Q: What does r²SCAN give for the (111) surface of AgCu₄Dy (F4̄3m)?
A: The E_ads(F) from r2SCAN is -2.212 eV.

Task: estimate the r²SCAN result for the (101̄0) surface of C14 Ru₂Y.
Answer: E_ads(F) from r2SCAN -2.908 eV

Task: estimate the r²SCAN result for the (100) surface of AlTaZn (Amm2).
Answer: E_ads(F) from r2SCAN -2.49 eV

Q: What does r²SCAN give for the (110) surface of Hf₂MnSb₅Zr₈ (I422) (slab: large)?
A: The E_ads(F) from r2SCAN is -2.92 eV.

Q: What does r²SCAN give for GaGe₃Ti₂ (Amm2) (remark: −1.66 eV on another face)?
A: The E_ads(F) from r2SCAN is -1.004 eV.

Task: estimate the r²SCAN result for the (114) surface of Cu₃MnPt₄ (I4/mmm).
Answer: E_ads(F) from r2SCAN -0.209 eV

Task: estimate the r²SCAN result for the (112) surface of IrNi₃Sc₂Si₄ (P4mm).
Answer: E_ads(F) from r2SCAN -1.592 eV

Q: What does r²SCAN give for the (101̄2) surface of C₃HfZr₂ (P3̄m1)?
A: The E_ads(F) from r2SCAN is -0.982 eV.

Task: estimate the r²SCAN result for Ge₇Nb₁₀ (P3̄1m) (remark: −2.50 eV on another face).
Answer: E_ads(F) from r2SCAN -2.037 eV

Q: What does r²SCAN give for the (001) surface of CuTiW (P4/nmm)?
A: The E_ads(F) from r2SCAN is -2.711 eV.

Task: estimate the r²SCAN result for the (001) surface of CuMgZr₂ (P4mm).
Answer: E_ads(F) from r2SCAN -2.285 eV

Q: What does r²SCAN give for the (211) surface of Ge₂Hf₂Zr (P4/mbm)?
A: The E_ads(F) from r2SCAN is -2.898 eV.

Task: estimate the r²SCAN result for the (103) surface of As₂CaNi₂ (I4/mmm).
Answer: E_ads(F) from r2SCAN -1.377 eV

Q: What does r²SCAN give for the (120) surface of ZrTiSi2 (Pmn21)?
A: The E_ads(F) from r2SCAN is -1.662 eV.

Q: What does r²SCAN give for the (111) surface of Cu3Au-type MnNi₃?
A: The E_ads(F) from r2SCAN is -0.852 eV.

Task: estimate the r²SCAN result for C₄O₃Zr₈ (C2/m).
Answer: E_ads(F) from r2SCAN -2.563 eV